Calculated properties

| compound | space group | system | functional | average transverse strain [%] |
|---|---|---|---|---|
| SnC$_{3}$ | P-4m2, #115 | under uniaxial strain of +1.6% in the [001] direction | DFT-PBE | -0.402 |